DFT results

According to HSE06-D3(BJ)//r²SCAN+rVV10, the reaction O-Mn(C5H5)* + N2H4 → O-Mn(NHNH2)* + CpH (co-reactant's ligand exchange; following O-H* + MnCp2 → O-Mn(C5H5)* + CpH; the grafted Mn is bonded to one O and one OH of the surface) on hydroxylated (101) surface of α-cristobalite SiO$_2$, 4.9 OH nm⁻², all single silanols (1.63 nm² cell) (remark: not checked against measurements; the reference surface isn't in its lowest form) has an energy of adsorption before reaction, with negative values for bound states of -1.04 eV and an overall reaction energy at the best site found, separated reactants to separated products of 1.00 eV.
According to RPBE//r²SCAN+rVV10, the reaction HfCl4 → HfCl3* + Cl* (dissociative adsorption) on bare Si(100), with buckled dimers (p(2×2)) (1.18 nm² cell) (remark: not checked against measurements; a more strongly bound state lies off this path) has an energy of adsorption before reaction, with negative values for bound states of -0.21 eV.
At the r²SCAN+rVV10 level, the reaction SiH2Cl2 → SiH2Cl* + Cl* (dissociative adsorption) on adsorbate-free Cu(110) (1.08 nm² cell) (remark: not checked against measurements) shows an energy of adsorption before reaction, with negative values for bound states of -1.37 eV and an energy change from the separated reactants to the product, at the best site located of -2.17 eV.
According to rev-vdW-DF2//r²SCAN+rVV10, the reaction O-H* + InMe3 → O-InMe2* + CH4 (first ligand exchange) on monoclinic ZrO$_2$(001) bearing 7.5 bridging OH per nm² (hydroxylated) (1.07 nm² cell) (remark: not checked against measurements) has an energy change on reactant adsorption (adsorbed minus separated) of -0.92 eV, a reaction energy after byproduct desorption, relative to the separated reactants of -1.91 eV, a reaction energy ΔE at the best site sampled, with reactants and products at infinite separation of -1.90 eV, a ΔE (separated reactants → adsorbed products, before desorption) of -2.12 eV and a gaseous product desorption energy of 0.21 eV.
According to RPBE//r²SCAN+rVV10, the ligand transfer F* + SiCl(CH3)3 → Cl* + SiF(CH3)3, which hands Cl to a top Hf atom (originally bonded to 6 F) on a-HfF$_4$ (1.39 nm² cell) (remark: not checked against measurements; one site of one small amorphous model) has an energy of adsorption before the reaction step (negative if bound) of 0.07 eV, a reaction energy ΔE = E(separated products) − E(separated reactants) of -0.01 eV, a reaction energy before product desorption, relative to the separated reactants of 0.13 eV and an E$_{des}$ of the gaseous product of -0.14 eV.
At the rev-vdW-DF2//r²SCAN+rVV10 level, the etch step CHF3(g) → CHF2 (on 1 Ge) + F (on 1 Si) (CHF3 breaking its C-F bond) on bare (100) surface of Si$_{0.5}$Ge$_{0.5}$, p(2×2) reconstructed with tilted dimers (1.22 nm² cell) (remark: not checked against measurements; one random arrangement of the alloy) shows an energy change on adsorption of the intact reactant (negative if bound) of -0.21 eV and an E$_{rxn}$ (product minus isolated reactants) of -1.91 eV.
According to HSE06-D3(BJ)//r²SCAN+rVV10, the ligand transfer F* + Al(C2H5)3 → C2H5* + AlF(C2H5)2, which hands C2H5 to a top Zr atom (originally bonded to 6 F) on ZrF$_4$(100) in the β phase (1.54 nm² cell) (remark: not checked against measurements) has an energy of adsorption before the reaction step (negative if bound) of -0.86 eV, a reaction energy before product desorption, relative to the separated reactants of -1.76 eV and a ΔE$_{rxn}$ (separated reactants → separated products, lowest-energy surface configuration found) of -0.12 eV.
According to r²SCAN+rVV10, the etch step Cl2(g) → Cl (on its neighbour Ge) + Cl (on the site's own Ge), with the surface's Ge-Ge (the named bond) parted (the first reaction of Cl2 near the Ge-Ge chain bond of (*Ge)(*GeF)GeF2; once the site has reacted with 1 F2) on F-terminated Ge(110) with one F per top-layer Ge atom (1.36 nm² cell) (remark: not checked against measurements) has an energy of adsorption before the reaction step (negative if bound) of -0.36 eV and an energy change from the separated reactants to the product of -2.52 eV.